Relaxed structures from a DFT study of the reaction CH3CH2I* → CH3CHI* + H* on Ir(111) precovered with 11.6 F per nm²

They can include metastable forms and reference structures, such as a clean host or a free molecule. Learned potentials proposed many of the starting structures, and made any amorphous part.

A slab (F12Ir96), relaxed in rev-vdW-DF2 with the first 64 atoms held:
108
Lattice="10.9144 0 0 -5.4572 9.4522 0 0 0 30" pbc="T T F"
Ir 1.364 0.788 6
Ir 4.093 0.788 6
Ir 6.822 0.788 6
Ir 9.55 0.788 6
Ir 0 3.151 6
Ir 2.729 3.151 6
Ir 5.457 3.151 6
Ir 8.186 3.151 6
Ir -1.364 5.514 6
Ir 1.364 5.514 6
Ir 4.093 5.514 6
Ir 6.822 5.514 6
Ir -2.729 7.877 6
Ir 0 7.877 6
Ir 2.729 7.877 6
Ir 5.457 7.877 6
Ir 0 0 8.228
Ir 2.729 0 8.228
Ir 5.457 0 8.228
Ir 8.186 0 8.228
Ir -1.364 2.363 8.228
Ir 1.364 2.363 8.228
Ir 4.093 2.363 8.228
Ir 6.822 2.363 8.228
Ir -2.729 4.726 8.228
Ir 0 4.726 8.228
Ir 2.729 4.726 8.228
Ir 5.457 4.726 8.228
Ir -4.093 7.089 8.228
Ir -1.364 7.089 8.228
Ir 1.364 7.089 8.228
Ir 4.093 7.089 8.228
Ir 0 1.575 10.456
Ir 2.729 1.575 10.456
Ir 5.457 1.575 10.456
Ir 8.186 1.575 10.456
Ir -1.364 3.938 10.456
Ir 1.364 3.938 10.456
Ir 4.093 3.938 10.456
Ir 6.822 3.938 10.456
Ir -2.729 6.301 10.456
Ir 0 6.301 10.456
Ir 2.729 6.301 10.456
Ir 5.457 6.301 10.456
Ir -4.093 8.665 10.456
Ir -1.364 8.665 10.456
Ir 1.364 8.665 10.456
Ir 4.093 8.665 10.456
Ir 1.364 0.788 12.684
Ir 4.093 0.788 12.684
Ir 6.822 0.788 12.684
Ir 9.55 0.788 12.684
Ir 0 3.151 12.684
Ir 2.729 3.151 12.684
Ir 5.457 3.151 12.684
Ir 8.186 3.151 12.684
Ir -1.364 5.514 12.684
Ir 1.364 5.514 12.684
Ir 4.093 5.514 12.684
Ir 6.822 5.514 12.684
Ir -2.729 7.877 12.684
Ir 0 7.877 12.684
Ir 2.729 7.877 12.684
Ir 5.457 7.877 12.684
Ir 2.713 0.009 14.925
Ir 5.458 0.022 14.881
Ir 8.213 0.014 14.92
Ir 0.002 4.695 14.92
Ir 2.736 4.699 14.918
Ir -1.383 7.077 14.881
Ir 1.372 7.085 14.851
Ir 4.12 7.096 14.918
Ir -1.357 2.359 14.96
Ir 1.369 2.358 14.962
Ir 4.1 2.361 14.953
Ir 6.83 2.365 14.952
Ir 5.462 4.723 14.953
Ir 8.189 4.718 14.952
Ir -4.088 7.084 14.953
Ir -5.45 9.45 14.962
Ir 0.036 6.34 17.04
Ir 2.682 6.328 17.034
Ir -1.307 8.632 17.033
Ir 1.349 8.614 17.039
Ir 2.755 1.549 17.106
Ir 5.469 1.524 17.101
Ir 8.183 1.547 17.104
Ir 0.013 1.568 17.111
Ir 6.826 3.936 17.099
Ir -1.341 3.955 17.104
Ir 1.371 3.978 17.107
Ir 4.082 3.952 17.097
Ir -2.678 6.317 17.101
Ir 5.44 6.305 17.097
Ir 4.063 8.639 17.107
Ir -4.057 8.655 17.105
F 2.766 1.537 19.002
F 5.47 1.454 19.007
F 8.177 1.529 18.999
F 0.017 1.566 19
F 6.828 3.934 18.989
F -1.329 3.97 18.999
F 1.379 4.038 19.013
F 4.076 3.965 18.994
F 5.426 6.302 18.994
F -2.617 6.351 19.008
F 4.016 8.602 19.013
F -4.04 8.651 19.001
